With PBEsol on HSE06 geometries, we obtain for Ga-site Au (AuGa) in gallium arsenide (charge 0, spin 1, about C3v symmetry, nucleus: As with 4 Ga at 2.45 Å, 6.26 Å from the atom with the most spin, mean of 3 alike) (remark: the ground state is unsure; sensitive to the k-mesh; the isotropic part lacks core polarization; in a test radical the isotropic part was over 25% off the all-electron value) a ⁷⁵As isotropic hyperfine coupling constant a_iso of 4.92 MHz and a ⁷⁵As anisotropic hyperfine constant b (A∥ = a + 2b) of 4.05 MHz.